According to PBEsol+SOC, MnPd₂Ni (space group P4/mmm) (remark: not the ground state) has a DOS within ~0.2 eV of E_F of 1.226 states/eV per atom, a maximum local spin moment of 3.731 μ_B and a magnitude of the largest atomic orbital magnetic moment of 0.058 μ_B.
According to LAK, Rh₃Au (space group Cmmm) has a DOS within ~0.2 eV of E_F of 1.548 states/eV per atom and an average Fermi velocity of 3.312 10⁵ m/s.
At the HISS level, Co₅Al (space group P4/mmm) (on the lattice of Pt5Al) shows a DOS within ~0.2 eV of E_F of 0.147 states/eV per atom, a spin polarization around the Fermi energy of 81.23 % and a maximum local spin moment of 2.406 μ_B.
At the DFT (r2SCAN) level, MnNi₅ (space group P6̄2m) (-2.25% biaxial strain in the (0001) plane) shows a DOS within ~0.2 eV of E_F of 0.949 states/eV per atom, a spin polarization around the Fermi energy of -67.90 % and a maximum local spin moment of 3.510 μ_B.
At the LDA (VWN) level, Pt6ZnSb (space group P4/mmm) (+2.4% biaxial strain in the (001) plane) shows a DOS within ~0.2 eV of E_F of 0.585 states/eV per atom.
At the hybrid DFT (HSE06) level, mercuric selenide (HgSe) (space group I4/mmm) shows a DOS within ~0.2 eV of E_F of 0.364 states/eV per atom and an average Fermi velocity of 8.072 10⁵ m/s.
According to vdW-DF, Ti6MgS2 (space group P-62m) has a DOS within ~0.2 eV of E_F of 0.564 states/eV per atom.
At the DFT (r2SCAN) level, Ti3Rh2Cu2Al (space group Pmm2) (+2.4% biaxial strain in the (001) plane) shows a DOS within ~0.2 eV of E_F of 0.858 states/eV per atom, a strain energy of 4.309 meV per atom and an average of the two in-plane principal stresses (tension taken as positive) of 2.095 GPa.
At the DFT-PBEsol level, Sc4SeS3 (space group Cmmm) shows a DOS within ~0.2 eV of E_F of 0.473 states/eV per atom.
According to DFT-PBEsol, Ni₃In₂ (space group Fddd) has a DOS within ~0.2 eV of E_F of 0.652 states/eV per atom.
At the DFT (LDA) level, TaNb₃Pt₂Si₄ (space group Cm) shows a DOS within ~0.2 eV of E_F of 0.348 states/eV per atom.
At the r2SCAN+SOC level, V₂Au (space group C2/m) shows a DOS within ~0.2 eV of E_F of 0.935 states/eV per atom.